Calculated properties

With GLLB-SC, we obtain for an ultrathin sheet of ordered Hf0.5Zr0.5S2 (uniaxially strained in-plane by +1%, normal to a shortest lattice vector) a reciprocal of the direction-averaged inverse hole effective mass of 0.317 mₑ. Calculations on monoclinic ordered ZrS0.25Se1.75 (C2, no. 5) with LDA (remark: doubtful) yield a reciprocal of the direction-averaged inverse hole effective mass of 1.174 mₑ. Calculations on trigonal ordered ZnSe0.5Te0.5 (P3m1, no. 156) (under biaxial strain of +2% in the (10-10) plane) with PBE (remark: doubtful: the gap is so narrow that the bands may be inverted) yield a reciprocal of the direction-averaged inverse hole effective mass of 0.156 mₑ. With PBE, we obtain for monoclinic LuO7ScSi2 (C2, no. 5) a reciprocal of the direction-averaged inverse hole effective mass of 3.123 mₑ. Calculations on tetragonal scandium lead titanium oxide (Sc2PbTiO6) (P4/mmm, no. 123) (at the lattice parameters of Sc2PbHfO6) with PBE (remark: doubtful) yield a reciprocal of the direction-averaged inverse hole effective mass of 0.975 mₑ. Calculations on Sc3In2AlN6 (P3m1) with AM05 yield a reciprocal of the direction-averaged inverse hole effective mass of 0.856 mₑ. Calculations on tetragonal Ru2Si3 with PBEsol yield a reciprocal of the direction-averaged inverse hole effective mass of 0.383 mₑ. Experiment gives Ru2Si3 (orthorhombic, Pbcn) a hole mass of 7.5 m_e (Hall mobility and Seebeck). Calculations on CaTiO3 (Pm-3m) (on the lattice of CaZrO3) with PBEsol (remark: doubtful) yield a reciprocal of the direction-averaged inverse hole effective mass of 1.302 mₑ. Calculations on monoclinic AlAs4Ga4P (Cm, no. 8) (+2.25% (001) biaxial strain, out-of-plane dimension fixed) with PBE yield a reciprocal of the direction-averaged inverse hole effective mass of 0.125 mₑ. With PBE+D3(BJ), we obtain for trigonal ordered Ga0.5Al0.5N (P3m1, no. 156) a reciprocal of the direction-averaged inverse hole effective mass of 0.694 mₑ. Calculations on an ultrathin sheet of tungsten sulfide (WS2) with LDA yield a reciprocal of the direction-averaged inverse hole effective mass of 0.418 mₑ and a mean 2D Young's modulus of 153.2 N/m. With PBE, we obtain for cubic BaO3Ti (+2% (111) biaxial strain, out-of-plane dimension fixed) a reciprocal of the direction-averaged inverse hole effective mass of 1.214 mₑ, a ΔE vs. the undeformed cell of 11.84 meV/atom and an avg. in-plane stress (+ = tension) of 7.348 GPa. Calculations on monoclinic ordered Sn0.25Si0.75O2 (C2/m, no. 12) with r2SCAN yield a reciprocal of the direction-averaged inverse hole effective mass of 1.331 mₑ. Calculations on cubic barium lead titanium oxide (Ba2PbTiO6) (Fm-3m, no. 225) with r2SCAN yield a reciprocal of the direction-averaged inverse hole effective mass of 1.175 mₑ. With PBE, we obtain for Sr2TiZrO6 (P4/mmm) (remark: doubtful) a reciprocal of the direction-averaged inverse hole effective mass of 1.319 mₑ. With LAK, we obtain for tetragonal Hf2O8SiTi (I-4m2, no. 119) (+3.6% shear, axes [110] and [001]) a reciprocal of the direction-averaged inverse hole effective mass of 4.446 mₑ, a ΔE vs. the undeformed cell of 2.831 meV/atom and a shear stress component of 2.074 GPa. Calculations on rhombohedral Ge2Mg3O8Zn (R-3m, no. 166) with PBEsol (remark: doubtful) yield a reciprocal of the direction-averaged inverse hole effective mass of 1.375 mₑ. Calculations on Mo2SSe3 (P-6m2) (-1.5% biaxial strain in the (0001) plane) with PBE+D3(BJ) yield a reciprocal of the direction-averaged inverse hole effective mass of 1.333 mₑ, a ΔE vs. the undeformed cell of 6.619 meV/atom and an avg. in-plane stress (+ = tension) of -3.681 GPa. Calculations on MgCdZn2O4 (Pm) with PBE yield a reciprocal of the direction-averaged inverse hole effective mass of 0.573 mₑ. With PBE, we obtain for tetragonal barium calcium zirconium oxide (BaCaZr2O6) (P4/mmm, no. 123) (at the lattice parameters of BaSrZr2O6) (remark: doubtful) a reciprocal of the direction-averaged inverse hole effective mass of 1.287 mₑ. Calculations on montroydite (HgO) (Pnma) (+1.5% shear strain between [001] and [100]) with PBE+D3(BJ) yield a reciprocal of the direction-averaged inverse hole effective mass of 1.278 mₑ, a ΔE vs. the undeformed cell of 0.098 meV/atom and a shear stress component of 0.121 GPa. With PBE, we obtain for GaIn3O6 (R3) (on the lattice of ScIn3O6) a reciprocal of the direction-averaged inverse hole effective mass of 1.736 mₑ. Calculations on monoclinic tungsten molybdenum sulfide (W2MoS6) (Cm, no. 8) (under biaxial strain of +2.4% in the (001) plane) with PBE+D3(BJ) yield a reciprocal of the direction-averaged inverse hole effective mass of 0.683 mₑ, a ΔE vs. the undeformed cell of 8.611 meV/atom and an avg. in-plane stress (+ = tension) of 3.282 GPa. Calculations on pre-perovskite O3PbTi (under biaxial strain of -1.5% in the (110) plane) with r2SCAN yield a reciprocal of the direction-averaged inverse hole effective mass of 1.250 mₑ. With PBE, we obtain for γ-BrCu (F-43m, no. 216) (under biaxial strain of +1% in the (111) plane) a reciprocal of the direction-averaged inverse hole effective mass of 0.419 mₑ and a ΔE vs. the undeformed cell of 0.662 meV/atom. In the lab, unstrained BrCu (F-43m) shows a hole mass of 1.4 m_e. With PBEsol, we obtain for monoclinic hafnium tin oxide (HfSn3O8) (C2/m, no. 12) a reciprocal of the direction-averaged inverse hole effective mass of 1.540 mₑ. Calculations on trigonal As5Ga6P (P3m1, no. 156) with PBEsol+D3(BJ) yield a reciprocal of the direction-averaged inverse hole effective mass of 0.092 mₑ. With AM05, we obtain for orthorhombic GeO4Zr (Pmn21, no. 31) (under biaxial strain of +3% in the (100) plane) a reciprocal of the direction-averaged inverse hole effective mass of 1.975 mₑ. Calculations on trigonal Hg3S2Se (P3m1, no. 156) with mBJ yield a reciprocal of the direction-averaged inverse hole effective mass of 0.147 mₑ. With r2SCAN+rVV10, we obtain for orthorhombic ordered MoS0.5Te1.5 (Imm2, no. 44) (under biaxial strain of -1% in the (010) plane) (remark: doubtful) a reciprocal of the direction-averaged inverse hole effective mass of 1.047 mₑ. With PBE, we obtain for KBiHf2O6 (Pmm2) (+1.5% uniaxial strain along [010]) (remark: doubtful) a reciprocal of the direction-averaged inverse hole effective mass of 1.778 mₑ. Calculations on monoclinic magnesium cadmium zinc oxide (MgCdZn4O6) (P2/m, no. 10) (under biaxial strain of +0.8% in the (001) plane) with r2SCAN (remark: doubtful) yield a reciprocal of the direction-averaged inverse hole effective mass of 0.746 mₑ.